Computed values

a learned potential, on slabs that it relaxed and DFT didn't gives hexagonal CsIrO$_3$ [P6$_3$/mmc, #194] a weighted surface energy ⟨γ⟩ from the Wulff construction (slabs optimised with an ML potential, not with DFT) of 0.39 J m-2, a percentage area of the dominant form in the equilibrium habit, from slabs optimised with a machine-learned interatomic potential and not DFT of 77 %, a Wulff shape flatness (MLIP-relaxed slabs, no DFT relaxation) of 1, an elongation of the equilibrium crystal shape from slabs relaxed with a machine-learned potential rather than DFT of 3.08 and a Wulff particle sphericity Ψ (surface slabs relaxed by a machine-learning force field, not DFT) of 0.81.
a learned potential, on slabs that it relaxed and DFT didn't predicts that Ga33O47 [Pm] (face: (2 1 0)) has a weighted surface energy ⟨γ⟩ from the Wulff construction (slabs optimised with an ML potential, not with DFT) of 0.92 J m-2, a percentage area of the dominant form in the equilibrium habit, from slabs optimised with a machine-learned interatomic potential and not DFT of 63 %, a Wulff shape flatness (MLIP-relaxed slabs, no DFT relaxation) of 3.12, an elongation of the equilibrium crystal shape from slabs relaxed with a machine-learned potential rather than DFT of 1.05, a Wulff particle sphericity Ψ (surface slabs relaxed by a machine-learning force field, not DFT) of 0.73 and an area fraction of {210} facets in the Wulff shape (MLIP-relaxed slabs, no DFT relaxation) of 2 %.
a learned potential, on slabs that it relaxed and DFT didn't predicts that tetragonal PbS$_2$ [I4/mcm, #140] has a weighted surface energy ⟨γ⟩ from the Wulff construction (slabs optimised with an ML potential, not with DFT) of 0.45 J m-2, a percentage area of the dominant form in the equilibrium habit, from slabs optimised with a machine-learned interatomic potential and not DFT of 63 %, a Wulff shape flatness (MLIP-relaxed slabs, no DFT relaxation) of 1.27, an elongation of the equilibrium crystal shape from slabs relaxed with a machine-learned potential rather than DFT of 1 and a Wulff particle sphericity Ψ (surface slabs relaxed by a machine-learning force field, not DFT) of 0.93.
a learned potential, on slabs that it relaxed and DFT didn't gives tetragonal SnTe$_4$ [I4$_1$/a, #88] a weighted surface energy ⟨γ⟩ from the Wulff construction (slabs optimised with an ML potential, not with DFT) of 0.26 J m-2, a percentage area of the dominant form in the equilibrium habit, from slabs optimised with a machine-learned interatomic potential and not DFT of 28 %, a Wulff shape flatness (MLIP-relaxed slabs, no DFT relaxation) of 1, an elongation of the equilibrium crystal shape from slabs relaxed with a machine-learned potential rather than DFT of 1.48 and a Wulff particle sphericity Ψ (surface slabs relaxed by a machine-learning force field, not DFT) of 0.92.
a learned potential, on slabs that it relaxed and DFT didn't predicts that hexagonal Na$_3$CaPt$_6$B$_2$ [P6/mmm, #191] (face: (0 0 1)) has a weighted surface energy ⟨γ⟩ from the Wulff construction (slabs optimised with an ML potential, not with DFT) of 1.07 J m-2, a percentage area of the dominant form in the equilibrium habit, from slabs optimised with a machine-learned interatomic potential and not DFT of 31 %, a Wulff shape flatness (MLIP-relaxed slabs, no DFT relaxation) of 1.88, an elongation of the equilibrium crystal shape from slabs relaxed with a machine-learned potential rather than DFT of 1, a Wulff particle sphericity Ψ (surface slabs relaxed by a machine-learning force field, not DFT) of 0.90 and an area fraction of {001} facets in the Wulff shape (MLIP-relaxed slabs, no DFT relaxation) of 30 %.
a learned potential, on slabs that it relaxed and DFT didn't predicts that YCF [C2/m] has a weighted surface energy ⟨γ⟩ from the Wulff construction (slabs optimised with an ML potential, not with DFT) of 0.83 J m-2, a percentage area of the dominant form in the equilibrium habit, from slabs optimised with a machine-learned interatomic potential and not DFT of 43 %, a Wulff shape flatness (MLIP-relaxed slabs, no DFT relaxation) of 1.85, an elongation of the equilibrium crystal shape from slabs relaxed with a machine-learned potential rather than DFT of 1.12 and a Wulff particle sphericity Ψ (surface slabs relaxed by a machine-learning force field, not DFT) of 0.83.
a learned potential, on slabs that it relaxed and DFT didn't gives monoclinic Ta$_{27}$Se$_8$S$_4$ [C2/m, #12] a weighted surface energy ⟨γ⟩ from the Wulff construction (slabs optimised with an ML potential, not with DFT) of 1.04 J m-2, a percentage area of the dominant form in the equilibrium habit, from slabs optimised with a machine-learned interatomic potential and not DFT of 55 %, a Wulff shape flatness (MLIP-relaxed slabs, no DFT relaxation) of 3.11, an elongation of the equilibrium crystal shape from slabs relaxed with a machine-learned potential rather than DFT of 1.16 and a Wulff particle sphericity Ψ (surface slabs relaxed by a machine-learning force field, not DFT) of 0.73.
a learned potential, on slabs that it relaxed and DFT didn't gives tetragonal AlHfTe [P4/nmm, #129] a weighted surface energy ⟨γ⟩ from the Wulff construction (slabs optimised with an ML potential, not with DFT) of 0.91 J m-2, a percentage area of the dominant form in the equilibrium habit, from slabs optimised with a machine-learned interatomic potential and not DFT of 44 %, a Wulff shape flatness (MLIP-relaxed slabs, no DFT relaxation) of 2.1, an elongation of the equilibrium crystal shape from slabs relaxed with a machine-learned potential rather than DFT of 1 and a Wulff particle sphericity Ψ (surface slabs relaxed by a machine-learning force field, not DFT) of 0.85.
a learned potential, on slabs that it relaxed and DFT didn't predicts that trigonal In$_5$As$_3$Te$_2$ [P3m1, #156] has a weighted surface energy ⟨γ⟩ from the Wulff construction (slabs optimised with an ML potential, not with DFT) of 0.42 J m-2, a percentage area of the dominant form in the equilibrium habit, from slabs optimised with a machine-learned interatomic potential and not DFT of 50 %, a Wulff shape flatness (MLIP-relaxed slabs, no DFT relaxation) of 2.02, an elongation of the equilibrium crystal shape from slabs relaxed with a machine-learned potential rather than DFT of 1 and a Wulff particle sphericity Ψ (surface slabs relaxed by a machine-learning force field, not DFT) of 0.83.
a learned potential, on slabs that it relaxed and DFT didn't predicts that rutile MoO$_2$ (face: (0 0 1)) has a weighted surface energy ⟨γ⟩ from the Wulff construction (slabs optimised with an ML potential, not with DFT) of 1.61 J m-2, a percentage area of the dominant form in the equilibrium habit, from slabs optimised with a machine-learned interatomic potential and not DFT of 45 %, a Wulff shape flatness (MLIP-relaxed slabs, no DFT relaxation) of 1.26, an elongation of the equilibrium crystal shape from slabs relaxed with a machine-learned potential rather than DFT of 1, a Wulff particle sphericity Ψ (surface slabs relaxed by a machine-learning force field, not DFT) of 0.90 and an area fraction of {001} facets in the Wulff shape (MLIP-relaxed slabs, no DFT relaxation) of 0.00 %.
a learned potential, on slabs that it relaxed and DFT didn't predicts that tetragonal Zr$_5$In$_4$ [P4/mmm, #123] has a weighted surface energy ⟨γ⟩ from the Wulff construction (slabs optimised with an ML potential, not with DFT) of 1.61 J m-2, a percentage area of the dominant form in the equilibrium habit, from slabs optimised with a machine-learned interatomic potential and not DFT of 53 %, a Wulff shape flatness (MLIP-relaxed slabs, no DFT relaxation) of 1, an elongation of the equilibrium crystal shape from slabs relaxed with a machine-learned potential rather than DFT of 1.15 and a Wulff particle sphericity Ψ (surface slabs relaxed by a machine-learning force field, not DFT) of 0.93.
a learned potential, on slabs that it relaxed and DFT didn't predicts that orthorhombic ZnSb$_2$O$_4$ [Pnma, #62] has a weighted surface energy ⟨γ⟩ from the Wulff construction (slabs optimised with an ML potential, not with DFT) of 0.43 J m-2, a percentage area of the dominant form in the equilibrium habit, from slabs optimised with a machine-learned interatomic potential and not DFT of 44 %, a Wulff shape flatness (MLIP-relaxed slabs, no DFT relaxation) of 1.14, an elongation of the equilibrium crystal shape from slabs relaxed with a machine-learned potential rather than DFT of 2.16 and a Wulff particle sphericity Ψ (surface slabs relaxed by a machine-learning force field, not DFT) of 0.84.